First-principles data

RPBE//r2SCAN+rVV10 run on HfO2(-111) (monoclinic phase, bare surface), reaction Hf* + SiF4(g) → [1 Si in Hf's place]* + HfF4(g) at a top Hf atom (originally bonded to 6 O), 1.31 nm² cell (remark: not checked against measurements) finished: reaction energy of the conversion = 1.51 eV